First-principles data

According to PBEsol on r2SCAN+rVV10 geometries, CaTiO₃ (perovskite, 8 f.u. cell, 6 Nd in place of Ca, 6 Al in place of Ti) (one quasi-random supercell, stress: none, space group: Pm, pseudocubic axes: a ≤ b ≤ c) (remark: not checked against measurements) has a mean Born effective charge of Al along a of 2.93 e, a mean Born effective charge of Al along b of 3.19 e, a mean Born effective charge of Al along c of 3.23 e, a mean Born effective charge of Ti along a of 6.67 e, a mean Born effective charge of Ti along b of 5.20 e and a mean Born effective charge of Ti along c of 5.11 e.